{"formula": "ZnMgSr", "case": "(001)-oriented slab, ca. 8 Å thick, in the ordered crystal's own setting", "xc": "vdW-DF-cx", "electronic DOS in a window of about ±0.2 eV centered on the Fermi energy [states/eV per atom]": 0.572}